First-principles data

formula & symmetry & theory & shear sound speed (polycrystalline) [km/s] & Debye temperature from elastic constants [K] \\
\hline
C$_{3}$GaGe$_{2}$NSi & Pm, monoclinic & HSE06 & 5.430 & 793.9 \\
Au$_{5}$Lu$_{2}$Y & Amm2, orthorhombic & r²SCAN & 1.637 & 197.3 \\
CGe$_{2}$Si$_{3}$ & Cmc2$_{1}$, orthorhombic & r²SCAN & 4.716 & 605.6 \\
Ta6MoW4Co & Imm2 & EAM (force field) & 2.268 & 297.0 \\